First-principles data

chalcopyrite copper aluminum diselenide, substitutional Be impurity at the Al site (BeAl), on 1 of 8 sublattice sites / PET-MAD-S 1.6 (machine-learned potential) / ΔE_sub 0.5 eV
tetragonal Ag1 Zr3 in P4/mmm, tetragonal, substitutional Zn impurity at the Ag site (ZnAg), biaxial ε_∥ = -1% on (001), doping level 1/8 / PET-OMat-S (machine-learned potential) / ΔE_sub -0.7 eV
monoclinic ordered ReS1.5Se0.5 in Pm, monoclinic, substitutional Bi impurity at the Se site (BiSe), on 1 of 4 sublattice sites / revTPSS (remark: doubtful: it includes the strain energy of another functional's geometry) / ΔE_sub 0.6 eV
C2 Cu1 N2 S2, substitutional Li impurity at the Cu site (LiCu) in a sheet, on 1 of 5 sublattice sites / DFT-r2SCAN / ΔE_sub -1.7 eV
cubic Na2O (sodium oxide) in Fm-3m, cubic, substitutional Mg impurity at the Na site (MgNa), on 1 of 32 sublattice sites / PBE+D3(BJ) / ΔE_sub -0.4 eV
orthorhombic ordered Ge0.5Sn0.5O2 in Cmmm, orthorhombic, substitutional N impurity at the O site (NO) (next to 2 Ge and 1 Sn), on 1 of 16 sublattice sites / DFT-PBEsol / ΔE_sub 4.3 eV
rhombohedral Ge1 Pb1 S1 Te1 in R3m, rhombohedral, substitutional Bi impurity at the Pb site (BiPb), on 1 of 7 sublattice sites / DFT-PBEsol (remark: doubtful) / ΔE_sub 1.0 eV
monoclinic ordered Mg0.875Zn0.125O in P2/m, monoclinic, substitutional P impurity at the O site (PO) (site 4 of 4), on 1 of 16 sublattice sites / DFT-PBEsol / ΔE_sub 9.3 eV
monoclinic ordered Al1.5Ga0.5O3 in Cm, monoclinic, substitutional Pb impurity at the Al site (PbAl) (site 1 of 3), on 1 of 9 sublattice sites / MACE-MPA-0 (machine-learned potential) / ΔE_sub 6.5 eV
rhombohedral C1 S1 Si1 Zn1 in R3m, rhombohedral, substitutional N impurity at the C site (NC), on 1 of 7 sublattice sites / PET-OMAD-S (machine-learned potential) / ΔE_sub -2.2 eV
TiMo3N4 in P-6m2, Bi substituting for Mo (site 2 of 2), 1 in 12 / DFT-PBE (remark: doubtful: it includes the strain energy of another functional's geometry) / ΔE_sub 5.7 eV
hexagonal Hf1 Mo1 N2 in P-6m2, hexagonal, substitutional C impurity at the N site (CN), on 1 of 18 sublattice sites / DFT-PBEsol / ΔE_sub 1.1 eV